Simulation summary

| Crystal | Space group | Method | Remark | Formation energy from the elements [eV atom⁻¹] |
|---|---|---|---|---|
| CsZn4P2As | P4/mmm | DFT (PBEsol) | - | -0.29 |
| tetragonal Rb<sub>2</sub>Sc<sub>2</sub>Bi<sub>2</sub>S | #139 | HSE06 hybrid DFT | doubtful: it includes the strain energy of another functional's geometry | -1.10 |
| tetragonal Ag<sub>7</sub>Au<sub>2</sub> | #139 | DFT (PBEsol) | - | -0.03 |
| C6H4ClN3 | Fdd2 | rVV10 | - | 0.09 |